Simulation summary

* HgGeF6 (R-3): PET-MAD-S 1.6 (machine-learned potential) G_Hill 11.20 GPa, Hill-averaged Young's modulus 29.69 GPa, stiffness matrix element C11 43.01 GPa, stiffness matrix element C12 12.34 GPa, stiffness matrix element C13 24.55 GPa, stiffness matrix element C33 53.44 GPa